First-principles data

crystal	symmetry	method	average volume per atom [Å³/atom]
Ag3InGeO5	P2_1/m, monoclinic	r²SCAN+rVV10	13
CuAsF5	P2_1, monoclinic	r²SCAN+rVV10	14
LaRuF7	P-1, triclinic	r²SCAN+rVV10	14
Te2S3	I4/mmm, tetragonal	r²SCAN+rVV10	25